Calculated properties

According to HSE06 with spin-orbit coupling where it matters, averaged at 300 K, over all directions, MgBe₄Se₂S₃ (C2) has a mean hole mass in HSE06 of 0.88 mₑ.

According to HSE06 with spin-orbit coupling where it matters, averaged at 300 K, over all directions, ZnBeTe₂ (Pna2₁) (carriers: holes) has a mean hole mass in HSE06 of 0.43 mₑ.

According to HSE06 with spin-orbit coupling where it matters, averaged at 300 K, AlGeSe (R-3m) (carriers: holes) has a mean hole mass in HSE06 of 0.27 mₑ.

At the HSE06 with spin-orbit coupling where it matters, averaged at 300 K, over all directions level, MgZn₂Be₂Te₅ (C2) (carriers: holes) shows a mean hole mass in HSE06 of 0.51 mₑ.

According to HSE06 with spin-orbit coupling where it matters, averaged at 300 K, over all directions, Be₂SeS (P6₃mc) has a mean hole mass in HSE06 of 0.57 mₑ.

According to HSE06 with spin-orbit coupling where it matters, averaged at 300 K, over all directions, InAlSe₂ (C2/c) (carriers: holes) has a mean hole mass in HSE06 of 0.42 mₑ.

According to HSE06 with spin-orbit coupling where it matters, averaged at 300 K, over all directions, Cd₂BeSe₃ (Cmc2₁) (carriers: holes) has a mean hole mass in HSE06 of 0.73 mₑ.

According to HSE06 with spin-orbit coupling where it matters, averaged at 300 K, over all directions, Li₄Ba₆Mg₂NF₁₇ (Cmmm) (carriers: holes) has a mean hole mass in HSE06 of 0.78 mₑ.

At the HSE06 with spin-orbit coupling where it matters, averaged at 300 K, over all directions level, MgBeTe₂ (Pna2₁) (carriers: holes) shows a mean hole mass in HSE06 of 0.63 mₑ.

At the HSE06 with spin-orbit coupling where it matters, averaged at 300 K, over all directions level, MgCd2Te3 (Cmc21) (carriers: holes) shows a mean hole mass in HSE06 of 0.73 mₑ.

At the HSE06 with spin-orbit coupling where it matters, averaged at 300 K, over all directions level, SrCa₂Pb₄S₇ (I4/mmm) shows a mean hole mass in HSE06 of 0.28 mₑ.

According to HSE06 with spin-orbit coupling where it matters, averaged at 300 K, over all directions, GaAl₃N₄ (Cmcm) has a mean hole mass in HSE06 of 1.24 mₑ.